* Cd(SH)I (Pmn21): r2SCAN+rVV10 Vzz(Cd) 4.29 ×10²¹ V/m², cadmium electric field gradient (EFG) asymmetry parameter 0.57, Vzz(H) 2.00 ×10²¹ V/m², hydrogen electric field gradient (EFG) asymmetry parameter 0.01, absolute value of eQV_zz/h at the hydrogen nucleus 0.138 MHz, highest H NQR frequency 0.104 MHz
* ordered Zr0.25Ti0.75N (Cmmm): r2SCAN Vzz(Zr) 0.83 ×10²¹ V/m², zirconium electric field gradient (EFG) asymmetry parameter 0.44, absolute value of eQV_zz/h at the zirconium nucleus 3.55 MHz, highest Zr NQR frequency 1.03 MHz
* AgICl (C2/m): r2SCAN+rVV10 Vzz(Cl) -7.86 ×10²¹ V/m², chlorine electric field gradient (EFG) asymmetry parameter 0.41, absolute value of eQV_zz/h at the chlorine nucleus 15.5 MHz, highest Cl NQR frequency 7.98 MHz
* C19H13CoNO5 (C2/c): r2SCAN+rVV10 Vzz(N) 5.49 ×10²¹ V/m², nitrogen electric field gradient (EFG) asymmetry parameter 0.50, absolute value of eQV_zz/h at the nitrogen nucleus 2.71 MHz, highest N NQR frequency 2.37 MHz, Vzz(Co) -11.2 ×10²¹ V/m², cobalt electric field gradient (EFG) asymmetry parameter 0.39